DFT results

| Compound | Symmetry | Functional | Result |
|---|---|---|---|
| CuI7 | P1 | r2SCAN+rVV10 | energy gain from the polar distortion 12.6 meV atom⁻¹; ferroelectric switching barrier 12.6 meV atom⁻¹ |
| bismuth niobate | C2, monoclinic | DFT-r2SCAN | energy gain from the polar distortion 293.0 meV atom⁻¹; ferroelectric switching barrier 293.0 meV atom⁻¹ |
| Al4CrO5(OH)5 | P2_1/m, monoclinic | r2SCAN+rVV10, an upper bound | energy gain from the polar distortion 0.0 meV atom⁻¹; ferroelectric switching barrier 0.0 meV atom⁻¹ |
| hydrogen peroxide | P4_12_12, tetragonal | r2SCAN+D4 | energy gain from the polar distortion 0.0 meV atom⁻¹; ferroelectric switching barrier 0.0 meV atom⁻¹ |
| W2O3SBr4 | Cm, monoclinic | r2SCAN+rVV10 | energy gain from the polar distortion 49.1 meV atom⁻¹ |
| K2NbOBr5 | Imm2, orthorhombic | r2SCAN+rVV10 | energy gain from the polar distortion 17.0 meV atom⁻¹; ferroelectric switching barrier 17.0 meV atom⁻¹ |
| Rb6ZnS4 | P63mc | r2SCAN+rVV10, an upper bound | energy gain from the polar distortion 57.6 meV atom⁻¹; ferroelectric switching barrier 57.6 meV atom⁻¹ |
| SnGeP2Se6 | P1, triclinic | r2SCAN+rVV10, an upper bound | energy gain from the polar distortion 6.5 meV atom⁻¹; ferroelectric switching barrier 24.8 meV atom⁻¹ |
| Na2Mg2Br3Cl3 | R3, rhombohedral | r2SCAN, an upper bound | energy gain from the polar distortion 21.0 meV atom⁻¹; ferroelectric switching barrier 21.0 meV atom⁻¹ |
| BiClF2 | R3m, rhombohedral | vdW-DF-cx | energy gain from the polar distortion 22.2 meV atom⁻¹; ferroelectric switching barrier 35.9 meV atom⁻¹ |
| Pb2DyNbO6 | R3, rhombohedral | r2SCAN, an upper bound | energy gain from the polar distortion 13.9 meV atom⁻¹; ferroelectric switching barrier 13.9 meV atom⁻¹ |
| Ag2CdO(CO3) | Pmn2_1, orthorhombic | r2SCAN+rVV10, an upper bound | energy gain from the polar distortion 3.9 meV atom⁻¹; ferroelectric switching barrier 3.9 meV atom⁻¹ |
| Na2SrSnS4 | Fmm2, orthorhombic | r2SCAN+rVV10, an upper bound | energy gain from the polar distortion 104.1 meV atom⁻¹; ferroelectric switching barrier 104.1 meV atom⁻¹ |
| NaLi2NbSe4 | C2/m, monoclinic | r2SCAN+rVV10, an upper bound | energy gain from the polar distortion 0.0 meV atom⁻¹; ferroelectric switching barrier 0.0 meV atom⁻¹ |
| Hg3BrF5 | Cm | r2SCAN+D4 | energy gain from the polar distortion 91.1 meV atom⁻¹; ferroelectric switching barrier 94.0 meV atom⁻¹ |
| LaAsTe | Pnma, orthorhombic | r2SCAN+rVV10, an upper bound | energy gain from the polar distortion 0.0 meV atom⁻¹; ferroelectric switching barrier 0.0 meV atom⁻¹ |
| NbI4Br | Pmmn, orthorhombic | r2SCAN+rVV10 | energy gain from the polar distortion 0.0 meV atom⁻¹; ferroelectric switching barrier 0.0 meV atom⁻¹ |
| Ge2P2S6 | Pc, monoclinic | r2SCAN+rVV10, an upper bound | energy gain from the polar distortion 11.4 meV atom⁻¹; ferroelectric switching barrier 51.6 meV atom⁻¹ |
| LiLa2FeO6 | R-3 | r2SCAN+U | energy gain from the polar distortion 0.0 meV atom⁻¹; ferroelectric switching barrier 0.0 meV atom⁻¹ |
| BiAsF6 | R3, rhombohedral | vdW-DF-cx | energy gain from the polar distortion 47.7 meV atom⁻¹; ferroelectric switching barrier 47.7 meV atom⁻¹ |
| gallium oxyhydroxide | R3m, rhombohedral | DFT-r2SCAN | energy gain from the polar distortion 15.0 meV atom⁻¹; ferroelectric switching barrier 15.0 meV atom⁻¹ |
| rhombohedral sodium niobate | R3c, rhombohedral | r2SCAN+rVV10, an upper bound | energy gain from the polar distortion 9.6 meV atom⁻¹; ferroelectric switching barrier 9.6 meV atom⁻¹ |
| lead tetrachloride | C2/c, monoclinic | r2SCAN+rVV10 | energy gain from the polar distortion 0.0 meV atom⁻¹; ferroelectric switching barrier 0.0 meV atom⁻¹ |
| niobium oxytriiodide | C2, monoclinic | r2SCAN+rVV10, an upper bound | energy gain from the polar distortion 3.3 meV atom⁻¹; ferroelectric switching barrier 3.3 meV atom⁻¹ |